{"formula": "4H-SiC", "sg": "P63mc", "case": "interstitial C, 4H polytype, charge +1, spin 1/2, about C1 symmetry, nucleus: C with 1 C at 1.31 Å and 2 Si at 1.82 to 1.83 Å, part of the defect and with the most spin", "xc": "HSE06", "principal ¹³C hyperfine coupling constant of smallest magnitude [MHz]": -12.8, "¹³C hyperfine tensor eigenvalue with the second-largest absolute value [MHz]": -17.7, "largest-magnitude principal component of the carbon-13 HFC tensor [MHz]": 123, "core spin-polarisation contribution to the ¹³C Fermi contact term [MHz]": -50.8}